First-principles data

1. Te (Pm-3m), (001) surface, 9.7 Å film: PET-OMAD-S (machine-learned potential) specific surface energy 0.10 J/m^2
2. V5Cr4Zn (P4/mmm), (101) surface, 11.4 Å film: optPBE-vdW (remark: doubtful: it includes the strain energy of another functional's geometry) specific surface energy 2.88 J/m^2
3. V2Ni3(001) (#63), 4.1 Å film: GGA-PBEsol specific surface energy 2.50 J/m^2
4. Pd5AuIn6(001) (#10), 7.0 Å film: HSEsol (remark: doubtful: it includes the strain energy of another functional's geometry) specific surface energy 1.02 J/m^2
5. PuSbTe (P4/nmm), (100) surface, 10.7 Å film: PET-OMat-S (machine-learned potential) specific surface energy 0.76 J/m^2
6. Hf2NiC(110) (#63), 9.8 Å film: WC (remark: doubtful: it includes the strain energy of another functional's geometry) specific surface energy 2.91 J/m^2
7. Sc2Cr2CSi2(100) (#12), 4.2 Å film: HSE (remark: doubtful: it includes the strain energy of another functional's geometry) specific surface energy 1.76 J/m^2
8. NiCu2Si(100) (#119), 7.2 Å film: r²SCAN+rVV10 specific surface energy 2.00 J/m^2
9. CdHgZn3Te5(010) (#8), 4.4 Å film: GGA-PBEsol specific surface energy 0.24 J/m^2
10. TiPdSi(010) (#62), 5.6 Å film: GGA-PBEsol specific surface energy 2.47 J/m^2
11. Sc2InSe(11-20) (#166), 3.6 Å film: r²SCAN specific surface energy 1.06 J/m^2
12. Ti2NbCN2(100) (#107), 9.1 Å film: BEEF-vdW (remark: doubtful: it includes the strain energy of another functional's geometry) specific surface energy 2.83 J/m^2